| compound | space group | case | theory | remark | result |
|---|---|---|---|---|---|
| beta-gallium selenide | P63/mmc, No. 194 | niobium at the selenium position (Nb_{Se}), 1 out of 16 | r2SCAN+D3(BJ) | - | lattice constant a 3.747 Å; lattice constant c 15.47 Å; mean distance from the doped site to its 3 nearest neighbours 2.696 Å; change in volume per atom -4.379 % |
| ZrFeSb | P63mc, No. 186 | - | PET-OMat-S (machine-learned potential) | without LO-TO splitting | highest zone-center phonon 227 cm⁻¹ |
| RuFeAl2 (110) surface | Fm-3m, No. 225 | 8.3 Å thin film | DFT-PBEsol | - | work function 4.77 eV |
| ordered In0.5Ga0.5Sb (110) surface | Pmc21, No. 26 | 15.4 Å thin film | SevenNet-l3i5+D3(BJ) (machine-learned potential) | - | surface energy 0.51 J/m² |
| Sr2CaMg3 | - | film with its surfaces parallel to the (110) planes, ≈9-Å-thick layer with the outermost Ca substituted by Y, indices in the ordered crystal's lattice basis | DFT-r2SCAN | - | work function 3.14 eV |
| RhGa4Al | I4/mcm, No. 140 | tin at the aluminum position (Sn_{Al}), 1 out of 4 | DFT-r2SCAN | doubtful | substitution energy 0.94 eV |
| VMo4 (010) surface | C2/m, No. 12 | 6.6 Å thin film | rev-vdW-DF2 | - | work function 5.11 eV |
| GaAlSSe2 | Cc | - | DFT-PBEsol | - | formation energy -0.74 eV per atom |